First-principles data

rhombohedral MgY2HfO6 (space group R-3), on the lattice of MgLa2HfO6; PBEsol; calculated lowest direct band-gap energy E_dir 4.088 eV
trigonal Rb2PdF6 (space group P-3m1), on the lattice of K2PdF6; HSE06; calculated lowest direct band-gap energy E_dir 4.671 eV
Be2STe (space group I-42d); DD-RSH-CAM; calculated lowest direct band-gap energy E_dir 3.309 eV
rhombohedral MgZn4S3Se2 (space group R3m), +3.6% uniaxial strain along [1-100]; r2SCAN; calculated lowest direct band-gap energy E_dir 1.967 eV
monoclinic Al4BNPAs3 (space group Cm); TASK; calculated lowest direct band-gap energy E_dir 0.547 eV
BaZrAs2O8 (space group C2/m); evGW@r²SCAN; calculated lowest direct band-gap energy E_dir 7.647 eV
monoclinic Hg2V2O7 (space group C2/m); optB88-vdW; calculated lowest direct band-gap energy E_dir 2.205 eV
Ba3In2O6 (space group I4/mmm), +1% biaxial strain in the (110) plane; PBEsol; calculated lowest direct band-gap energy E_dir 1.450 eV
orthorhombic La2CuBiS5 (space group Ima2); GW (G₀W₀@PBE); calculated lowest direct band-gap energy E_dir 2.348 eV
rhombohedral Ga8PAs5Sb2 (space group R3m); HSE06; calculated lowest direct band-gap energy E_dir 0.361 eV; hole effective mass (harmonic mean over directions) 0.154 m_0
rhombohedral ZnSnP2 (space group R3m); HSE06; calculated lowest direct band-gap energy E_dir 0.471 eV; vs lab value: ZnSnP2 (chalcopyrite, I-42d): band gap = 1.45 eV (300 K, direct, undoped)
CoSF (space group P3m1), on the lattice of IrSF; HSE06; calculated lowest direct band-gap energy E_dir 2.878 eV
tetragonal Ag2SI4 (space group I4/m); r²SCANh; calculated lowest direct band-gap energy E_dir 2.239 eV
orthorhombic YAgSe2 (space group P2_12_12_1); HSE06; calculated lowest direct band-gap energy E_dir 2.096 eV
monoclinic Pb2Sn2HgS5 (space group Cm); r²SCANh; calculated lowest direct band-gap energy E_dir 1.181 eV
cubic Sr2AlNbO6 (space group Fm-3m), +1% biaxial strain in the (110) plane, other dimensions held; DD-r²SCANH; calculated lowest direct band-gap energy E_dir 5.400 eV
tetragonal Cd5OTe4 (space group I-4m2); LDA; calculated lowest direct band-gap energy E_dir 0.212 eV
orthorhombic BiNO2F6 (space group Cmmm), at 6 GPa; LDA; calculated lowest direct band-gap energy E_dir 3.022 eV
tetragonal CaAl2Te4 (space group P4/nbm), -1% biaxial strain in the (001) plane; HSE06; calculated lowest direct band-gap energy E_dir 2.131 eV
tetragonal CuAgZnSiTe4 (space group I-4); HSE06; calculated lowest direct band-gap energy E_dir 1.000 eV
Cd5MgS4Se2 (space group Pmm2); PBEsol; calculated lowest direct band-gap energy E_dir 1.075 eV
orthorhombic Cl3F (space group Cmc2_1); DSH; calculated lowest direct band-gap energy E_dir 7.255 eV
trigonal Mg5HgS2Te4 (space group P3m1); LDA; calculated lowest direct band-gap energy E_dir 0.630 eV
trigonal Zn4SSeTe2 (space group P3m1); HSE06; calculated lowest direct band-gap energy E_dir 1.350 eV; hole effective mass (harmonic mean over directions) 0.310 m_0